Task: estimate the LDA+U result for Cu(Ti) in geikielite (TiMgO3) (R-3) (25% Cu substitution).
Answer: net spin moment of the cell 1 μB and largest spin moment on one atom 0.640 μB

Task: estimate the vdW-DF result for Al(Ga) in Ga2CoIr2FeHf2 (P-4m2) (25% Al substitution).
Answer: density of states within about 0.4 eV of the Fermi level 0.391 states/eV per atom, spin polarisation near the Fermi level 1.25 %, net spin moment of the cell 1.683 μB and largest spin moment on one atom 0.948 μB

Task: estimate the GGA-PBEsol result for neutral Al(As) (site 3 of 4) in AlIn6P3As4 (Cm) (calculated in a cell of 42 atoms).
Answer: density of states within about 0.4 eV of the Fermi level 0.428 states/eV per atom

Task: estimate the PET-OMAD-S (machine-learned potential) result for the (1 1 0) SnCaSr surface (F-43m) (thickness t = 13.6 Å).
Answer: surface energy 0.55 J/m2

Q: What does r²SCAN give for neutral Vac(Al) (site 2 of 3) in Al3PtY4 (Pmm2) (calculated in a cell of 32 atoms)?
A: The largest shift of a host atom is 0.194 Å.

Task: estimate the DFT-LDA result for Si(Al) (next to 4 P) in Al3InP3Sb (R3m) (site fraction 1/12) (remark: doubtful: it includes the strain energy of another functional's geometry).
Answer: substitution energy 1.77 eV

Q: What does GGA-PBEsol give for InRhFeHf (F-43m)?
A: The density of states within about 0.4 eV of the Fermi level is 0.444 states/eV per atom.

Task: estimate the GGA-PBEsol result for the (110) surface of RuRh4Al5 (P4/mmm) (6.3 Å film).
Answer: work function 4.84 eV

Q: What does MS0 give for the (0 0 1) Al6Au2Pd surface (Immm) (thickness t = 6.3 Å)?
A: The calculated band gap is 0.00 eV.

Q: What does r2SCAN+SOC give for neutral Sr(Ba) in SrBa (P63/mmc) (calculated in a cell of 36 atoms)?
A: The density of states within about 0.4 eV of the Fermi level is 1.483 states/eV per atom.

Q: What does N12 give for Se(Te) (next to 3 Ge and 3 Sc) in a sheet of ScGeTe3 (site fraction 1/12)?
A: The density of states within about 0.4 eV of the Fermi level is 0.463 states/eV per atom.

Q: What does GGA-PBEsol give for a neutral H interstitial in UBC (Cmcm) (24-atom cell)?
A: The density of states within about 0.4 eV of the Fermi level is 1.104 states/eV per atom.